SiH$_2$F$_2$–MoSi$_2$(110) adsorption system (tetragonal substrate, molybdenum/silicon surface termination) | detailed balance with unit sticking on r2SCAN+rVV10//rev-vdW-DF2 (remark: the same calculation in rev-vdW-DF2 missed its lab check on binding energies) | log10(k$_{des}$/s⁻¹) at 200 °C: 1.2 | log10(k$_{des}$/s⁻¹) at 300 °C: 3.8 | log10(k$_{des}$/s⁻¹) at 400 °C: 5.7
cyclo[CH(CH$_2$CH$_3$)CH$_2$CH$_2$CH$_2$CH$_2$](ads) on NiAl(110), Al/Ni-terminated | detailed balance with unit sticking on rev-vdW-DF2 (remark: this method missed its lab check on binding energies) | log10(k$_{des}$/s⁻¹) at 200 °C: 11.1 | log10(k$_{des}$/s⁻¹) at 300 °C: 12.0 | log10(k$_{des}$/s⁻¹) at 400 °C: 12.6
IrO$_2$/Ir(211) adsorption system | detailed balance with unit sticking on optB88-vdW//rev-vdW-DF2 (remark: the same calculation in rev-vdW-DF2 missed its lab check on binding energies) | log10(k$_{des}$/s⁻¹) at 200 °C: -36.4 | log10(k$_{des}$/s⁻¹) at 300 °C: -26.9 | log10(k$_{des}$/s⁻¹) at 400 °C: -20.2
SiO adsorbed on Al/Co-terminated CoAl(110) | detailed balance with unit sticking on r2SCAN+rVV10//rev-vdW-DF2 (remark: the same calculation in rev-vdW-DF2 missed its lab check on binding energies; the slab's lower magnetic state isn't used) | log10(k$_{des}$/s⁻¹) at 200 °C: -17.2 | log10(k$_{des}$/s⁻¹) at 300 °C: -11.4 | log10(k$_{des}$/s⁻¹) at 400 °C: -7.3
HCOOH/Mo(111) adsorption system | detailed balance with unit sticking on optB88-vdW//rev-vdW-DF2 (remark: the same calculation in rev-vdW-DF2 missed its lab check on binding energies) | log10(k$_{des}$/s⁻¹) at 200 °C: -1.5 | log10(k$_{des}$/s⁻¹) at 300 °C: 1.7 | log10(k$_{des}$/s⁻¹) at 400 °C: 3.9
Ni(tmeda)Cl2 adsorbed on Si-terminated NiSi2(111), tmeda: tetramethylethylenediamine | detailed balance with unit sticking on rev-vdW-DF2 (remark: this method missed its lab check on binding energies; some starts fell apart, so it may be short-lived) | log10(k$_{des}$/s⁻¹) at 200 °C: 0.6 | log10(k$_{des}$/s⁻¹) at 300 °C: 3.3 | log10(k$_{des}$/s⁻¹) at 400 °C: 5.3
CHCCHCO/Rh(111) adsorption system | detailed balance with unit sticking on rev-vdW-DF2 (remark: this method missed its lab check on binding energies) | log10(k$_{des}$/s⁻¹) at 200 °C: -23.7 | log10(k$_{des}$/s⁻¹) at 300 °C: -16.1 | log10(k$_{des}$/s⁻¹) at 400 °C: -10.7
Br adatom on Al-terminated Al$_3$Ta(110) | detailed balance with unit sticking on r2SCAN+rVV10//rev-vdW-DF2 (remark: the same calculation in rev-vdW-DF2 missed its lab check on binding energies) | log10(k$_{des}$/s⁻¹) at 200 °C: -22.6 | log10(k$_{des}$/s⁻¹) at 300 °C: -16.3 | log10(k$_{des}$/s⁻¹) at 400 °C: -11.8
HCHO/ScSi(010) (Sc/Si-terminated, axis convention c < a < b) | detailed balance with unit sticking on RPBE//rev-vdW-DF2 (remark: the same calculation in rev-vdW-DF2 missed its lab check on binding energies) | log10(k$_{des}$/s⁻¹) at 200 °C: 0.1 | log10(k$_{des}$/s⁻¹) at 300 °C: 2.9 | log10(k$_{des}$/s⁻¹) at 400 °C: 4.9
chd adsorbed on Al-terminated Al3Ti(110), chd: 1,3-cyclohexadiene | detailed balance with unit sticking on r2SCAN+rVV10//rev-vdW-DF2 (remark: the same calculation in rev-vdW-DF2 missed its lab check on binding energies) | log10(k$_{des}$/s⁻¹) at 200 °C: 9.0 | log10(k$_{des}$/s⁻¹) at 300 °C: 10.3 | log10(k$_{des}$/s⁻¹) at 400 °C: 11.2
HCN on Co/Si-terminated CoSi(100) | detailed balance with unit sticking on optB88-vdW//rev-vdW-DF2 (remark: the same calculation in rev-vdW-DF2 missed its lab check on binding energies) | log10(k$_{des}$/s⁻¹) at 200 °C: 4.2 | log10(k$_{des}$/s⁻¹) at 300 °C: 6.4 | log10(k$_{des}$/s⁻¹) at 400 °C: 7.8
Ru(dmbd)(CO)3 adsorbed on Ru(10-11), dmbd: 2,3-dimethylbutadiene | detailed balance with unit sticking on optB88-vdW//rev-vdW-DF2 (remark: the same calculation in rev-vdW-DF2 missed its lab check on binding energies; some starts fell apart, so it may be short-lived) | log10(k$_{des}$/s⁻¹) at 200 °C: -24.6 | log10(k$_{des}$/s⁻¹) at 300 °C: -16.7 | log10(k$_{des}$/s⁻¹) at 400 °C: -11.2
AlH2(EtCp) adsorbed on Al/Ir-terminated IrAl(110) | detailed balance with unit sticking on RPBE//rev-vdW-DF2 (remark: the same calculation in rev-vdW-DF2 missed its lab check on binding energies; a bond is so stretched that an adsorbate may be little more than its pieces; a pose with a barely broken bond is lower; some starts fell apart, so it may be short-lived) | log10(k$_{des}$/s⁻¹) at 200 °C: -1.3 | log10(k$_{des}$/s⁻¹) at 300 °C: 2.1 | log10(k$_{des}$/s⁻¹) at 400 °C: 4.4
HBr adsorbed on Si-terminated C54-TiSi2(111) | detailed balance with unit sticking on optB88-vdW//rev-vdW-DF2 (remark: the same calculation in rev-vdW-DF2 missed its lab check on binding energies) | log10(k$_{des}$/s⁻¹) at 200 °C: 11.5 | log10(k$_{des}$/s⁻¹) at 300 °C: 12.0 | log10(k$_{des}$/s⁻¹) at 400 °C: 12.2
SiH2Cl2 adsorbed on Ni-terminated δ-Ni2Si(100) (axes b < a < c) | detailed balance with unit sticking on RPBE//rev-vdW-DF2 (remark: the same calculation in rev-vdW-DF2 missed its lab check on binding energies) | log10(k$_{des}$/s⁻¹) at 200 °C: 6.1 | log10(k$_{des}$/s⁻¹) at 300 °C: 7.9 | log10(k$_{des}$/s⁻¹) at 400 °C: 9.2
ScCl3 adsorbed on Al/Sc-terminated Al3Sc(111) | detailed balance with unit sticking on RPBE//rev-vdW-DF2 (remark: the same calculation in rev-vdW-DF2 missed its lab check on binding energies) | log10(k$_{des}$/s⁻¹) at 200 °C: -1.0 | log10(k$_{des}$/s⁻¹) at 300 °C: 2.2 | log10(k$_{des}$/s⁻¹) at 400 °C: 4.4
Al(CH3)2Cp adsorbed on Al-terminated RuAl(100) | detailed balance with unit sticking on r2SCAN+rVV10//rev-vdW-DF2 (remark: the same calculation in rev-vdW-DF2 missed its lab check on binding energies) | log10(k$_{des}$/s⁻¹) at 200 °C: 2.8 | log10(k$_{des}$/s⁻¹) at 300 °C: 5.7 | log10(k$_{des}$/s⁻¹) at 400 °C: 7.8
(CH3)3CNH2 adsorbed on Co(0001) | detailed balance with unit sticking on rev-vdW-DF2 (remark: this method missed its lab check on binding energies) | log10(k$_{des}$/s⁻¹) at 200 °C: 5.8 | log10(k$_{des}$/s⁻¹) at 300 °C: 7.7 | log10(k$_{des}$/s⁻¹) at 400 °C: 9.1
WO$_2$F$_2$/W(110) adsorption system | detailed balance with unit sticking on rev-vdW-DF2 (remark: this method missed its lab check on binding energies) | log10(k$_{des}$/s⁻¹) at 200 °C: -21.5 | log10(k$_{des}$/s⁻¹) at 300 °C: -14.7 | log10(k$_{des}$/s⁻¹) at 400 °C: -9.9
c-[CH$_2$CH$_2$CH$_2$CH$_2$CH$_2$CH$_2$] adsorbed on Mo$_3$Si(110) with Si termination | detailed balance with unit sticking on r2SCAN+rVV10//rev-vdW-DF2 (remark: the same calculation in rev-vdW-DF2 missed its lab check on binding energies) | log10(k$_{des}$/s⁻¹) at 200 °C: 10.0 | log10(k$_{des}$/s⁻¹) at 300 °C: 10.9 | log10(k$_{des}$/s⁻¹) at 400 °C: 11.5
AlH$_2$(Me-amd)* on Ni(111), Me-amd: N,N'-dimethylacetamidinate | detailed balance with unit sticking on r2SCAN+rVV10//rev-vdW-DF2 (remark: the same calculation in rev-vdW-DF2 missed its lab check on binding energies; some starts fell apart, so it may be short-lived) | log10(k$_{des}$/s⁻¹) at 200 °C: -5.4 | log10(k$_{des}$/s⁻¹) at 300 °C: -1.0 | log10(k$_{des}$/s⁻¹) at 400 °C: 2.0
Mo$_2$N(001) slab (β phase, Mo/N termination) with NH$_3$ adsorbed | detailed balance with unit sticking on r2SCAN+rVV10//rev-vdW-DF2 (remark: the same calculation in rev-vdW-DF2 missed its lab check on binding energies; the program warned about an electronic state) | log10(k$_{des}$/s⁻¹) at 200 °C: 1.9 | log10(k$_{des}$/s⁻¹) at 300 °C: 4.2 | log10(k$_{des}$/s⁻¹) at 400 °C: 5.7
CH$_3$C(CH$_2$)OH on Si-terminated CoSi$_2$(111) | detailed balance with unit sticking on rev-vdW-DF2 (remark: this method missed its lab check on binding energies) | log10(k$_{des}$/s⁻¹) at 200 °C: 8.4 | log10(k$_{des}$/s⁻¹) at 300 °C: 9.8 | log10(k$_{des}$/s⁻¹) at 400 °C: 10.7
atomic Cl adsorbed on Si-terminated NbSi2(10-12) | detailed balance with unit sticking on rev-vdW-DF2 (remark: this method missed its lab check on binding energies) | log10(k$_{des}$/s⁻¹) at 200 °C: -24.8 | log10(k$_{des}$/s⁻¹) at 300 °C: -17.9 | log10(k$_{des}$/s⁻¹) at 400 °C: -13.1
Al(N(CH3)2)2I adsorbed on Al-terminated γ-TiAl(110) | detailed balance with unit sticking on rev-vdW-DF2 (remark: this method missed its lab check on binding energies) | log10(k$_{des}$/s⁻¹) at 200 °C: -10.1 | log10(k$_{des}$/s⁻¹) at 300 °C: -4.8 | log10(k$_{des}$/s⁻¹) at 400 °C: -1.2
TaBr$_4$(ads) on nitrogen-terminated ε-TaN(10$\bar{1}$1) | detailed balance with unit sticking on optB88-vdW//rev-vdW-DF2 (remark: the same calculation in rev-vdW-DF2 missed its lab check on binding energies; some starts fell apart, so it may be short-lived) | log10(k$_{des}$/s⁻¹) at 200 °C: -38.6 | log10(k$_{des}$/s⁻¹) at 300 °C: -28.6 | log10(k$_{des}$/s⁻¹) at 400 °C: -21.7
cyclo-CH$_2$CH$_2$CH$_2$CH$_2$CH$_2$CH$_2$CHCH adsorbed on Pt(111) | detailed balance with unit sticking on r2SCAN+rVV10//rev-vdW-DF2 (remark: the same calculation in rev-vdW-DF2 missed its lab check on binding energies) | log10(k$_{des}$/s⁻¹) at 200 °C: -4.3 | log10(k$_{des}$/s⁻¹) at 300 °C: -0.4 | log10(k$_{des}$/s⁻¹) at 400 °C: 2.4
CH$_3$CN on Ni/Si-terminated NiSi(111) | detailed balance with unit sticking on RPBE//rev-vdW-DF2 (remark: the same calculation in rev-vdW-DF2 missed its lab check on binding energies) | log10(k$_{des}$/s⁻¹) at 200 °C: 9.2 | log10(k$_{des}$/s⁻¹) at 300 °C: 10.7 | log10(k$_{des}$/s⁻¹) at 400 °C: 11.7
Al(CH$_3$)ClI adsorbate on the aluminum-terminated (001) face of θ-CuAl$_2$ | detailed balance with unit sticking on rev-vdW-DF2 (remark: this method missed its lab check on binding energies) | log10(k$_{des}$/s⁻¹) at 200 °C: -1.0 | log10(k$_{des}$/s⁻¹) at 300 °C: 2.2 | log10(k$_{des}$/s⁻¹) at 400 °C: 4.4
Al(C$_2$H$_5$)Cl$_2$ on Al/Rh-terminated RhAl(110) | detailed balance with unit sticking on r2SCAN+rVV10//rev-vdW-DF2 (remark: the same calculation in rev-vdW-DF2 missed its lab check on binding energies) | log10(k$_{des}$/s⁻¹) at 200 °C: -5.6 | log10(k$_{des}$/s⁻¹) at 300 °C: -1.6 | log10(k$_{des}$/s⁻¹) at 400 °C: 1.1